Simulation summary

gaseous AsH2⁺ (singlet, cation of: arsenic dihydride) was studied in ωB97X-D3(BJ), where its Hirshfeld atomic charge of As equals 0.85 e and its Hirshfeld charge q(H) per atom equals 0.07 e.